DFT results

crystal & space group & system & functional & remark & result \\
\hline
InGaZnO₄ in the amorphous phase & - & In atom (with a share of the trapped electrons; neighbours O at 2.15, 2.16, 2.27 and 2.43 Å; nearest metal Zn at 2.94 Å; 1.88 Å from the defect) at an O vacancy (charge 0; the missing O was bonded to 1 In and 2 Zn; nearest metals Zn at 1.9 Å, In at 1.9 Å, Zn at 2.3 Å, Ga at 2.8 Å and Ga at 3.0 Å) & r2SCAN & such values missed their lab check, which had only other elements; a learned potential made the glass & quadrupole coupling C_Q of ¹¹⁵In 180 MHz; field-gradient asymmetry η 0.65 \\
diamond cubic Si & Fd-3m & Y on Si's site, charge 0, spin 1/2, about C1 symmetry, nucleus: Si with 4 Si at 2.35 to 2.36 Å, 5.33 Å from the atom with the most spin & PBEsol on HSE06 geometries & sensitive to the k-mesh & net spin on the atom (in its Voronoi cell) 0.015 electrons \\
amorphous SiO₂ surface with a coverage of 4.1 OH/nm² & - & etch step (*O)2Si(OH)2 + H2O(g) → (*O)Si(OH)3 + *OH (H2O breaking the Si-O back bond, with a neighbouring group of the surface as the proton's relay; once the site has reacted with 1 H2O), at the Si atom initially coordinated to four O atoms at 1.62, 1.63, 1.63 and 1.64 Å, breaking the 1.64 Å bond, 1.45 nm² supercell & transition-state theory on HSE06-D3(BJ)//r2SCAN+rVV10 with a CCSD(T) cluster correction & r2SCAN+rVV10 missed its lab check on barriers; one patch of a glass that a learned potential made; one site of one small amorphous model; the surface is metastable, as it has a lower form & log10 of the rate of crossing the barrier in s⁻¹ (from the gas at 1 Torr, per free site, 250 °C) -14.3; log10 of the rate of crossing the barrier in s⁻¹ (from the gas at 1 Torr, per free site, 600 °C) -7.4; log10 of the rate constant of crossing the barrier in s⁻¹ (from the adsorbed state, 25 °C) -27.1; log10 of the rate constant of crossing the barrier in s⁻¹ (from the adsorbed state, 250 °C) -9.7; log10 of the rate constant of crossing the barrier in s⁻¹ (from the adsorbed state, 600 °C) -0.6 \\
OH on non-crystalline HfO₂ with 6.7 F per nm² & - & non-dissociative adsorption, θ = 0.84 nm⁻² & HSE06-D3//r2SCAN+rVV10 & not checked against measurements; one small patch, and a learned potential made the glass; the surface is metastable, as it has a lower form; a bond of the surface opens & adsorption energy (negative if bound) -1.58 eV \\
CH2C(OH)CHCO adsorbed on Ru(0001) & - & - & optB88-vdW//rev-vdW-DF2 & the same calculation in rev-vdW-DF2 missed its lab check & adsorption energy (negative if bound) -3.37 eV; formation energy (against CH4(g), H2O(g) and H2(g)) 3.53 eV \\
Σ33 (118)[1-10] symmetric tilt grain boundary in bcc Mo & - & - & LAK + Landauer transport & the same calculation in r2SCAN missed its lab check & specific resistance 0.744 fΩ m²; mean electron reflection probability 47.0 %; Landauer conductance per area 0.6320 ×10¹⁵ S/m² \\
Ca₄Zr₃O₁₀ (Ruddlesden-Popper) & - & P21/c, zero stress, ideal RP cell axes, a ≤ b & PBEsol & the same calculation in PBEsol on the r2SCAN+rVV10 structure missed its lab check; the Ruddlesden-Popper cell can't hold tilts that may lower it & optical permittivity along a 4.46; optical permittivity along b 4.46; optical permittivity along c 4.37 \\
Wulff shape of monoclinic (P21/c) Hf0.5Zr0.5O2 & - & with water at a chemical potential of -1.0 eV from a free molecule's energy at 0 K, built from the faces (-101), (-111), (001), (010), (011), (100), (101), (110), (111) & r2SCAN+rVV10 & not checked against measurements & area share of the (-111) faces 19 %; area share of the (111) faces 14 %; area share of the (001) faces 9 %; area share of the (100) faces 8 %; area share of the (010) faces 8 %; area share of the (-101) faces 6 % \\
SF4 adsorbed on hydroxylated monoclinic ZrO2(-111), with 4.5 bridging OH per nm² & - & coverage 0.75 per nm², intact & rev-vdW-DF2//r2SCAN+rVV10 & not checked against measurements; at best metastable, as a reacted form is lower in r2SCAN+rVV10 & adsorption energy (negative if bound) -0.84 eV \\